Computed values

[MACE-MPA-0+D3(BJ) (machine-learned potential)] 3R-MoSSe (R3m, No. 160), atomically thin sheet, number of layers: 1: cleavage energy = 0.55 J/m2
[PBE] α-tungsten, neutral vacancy, 32-atom supercell, referenced to the pure elements: formation energy = 3.38 eV [measured: W (Im-3m): vacancy formation energy 4 eV (positron annihilation)]
[PBE] LiFeP (P4/nmm, No. 129), neutral interstitial O, 24-atom supercell, referenced to the pure elements: formation energy = 0.16 eV
[PBE] K2TaNbO6 (P4/mmm), neutral O vacancy (next to 2 Nb), 30-atom cell: calculated widest gap near the Fermi level = 1.885 eV, calculated gap between filled and empty levels = 0.000 eV [measured: undoped KTa0.5Nb0.5O3 (alloy): band gap 3.6 eV]
[PBE+D3(BJ)] SnMgO2 (010) (P2_1/m, No. 11), t_film = 5.3 Å (remark: doubtful: it includes the strain energy of another functional's geometry): surface energy = 1.05 J/m2
[r2SCAN] CuPt-ordered In0.5Ga0.5As (11-20), t_film = 8.3 Å: surface energy = 0.57 J/m2
[r2SCAN] NiCu3 (R-3m), (11-20) surface, 3.7 Å film: density of states within about 0.2 eV of the Fermi level = 0.479 states/eV per atom, spin polarisation near the Fermi level = -34.72 %, largest spin moment on one atom = 0.695 μB
[PBE+D3(BJ)] ordered Ta0.5Nb0.5Cl4 (C2, No. 5): calculated band gap = 0.99 eV
[PBE+D3(BJ)] NbWSe2S2 (Pm): mean distance from Se to its 3 nearest neighbours = 2.563 Å
[HSE06@PBE] ordered NaCl0.6I0.4 (C2/m, No. 12): calculated band gap = 4.37 eV
[PBEsol] zinc-blende InSb (F-43m), (110) surface, 11.6 Å film: ionization potential = 4.55 eV [measured: ionisation energy 4.77 eV (single crystal, (110) face, photoelectric threshold)]
[WC] CaMn2O4 (Fddd, No. 70): largest spin moment on one atom = 3.549 μB [measured: CaMn2O4 (orthorhombic, Pbcm): ordered moment 3.6 μB (for Mn, 4.2 K)]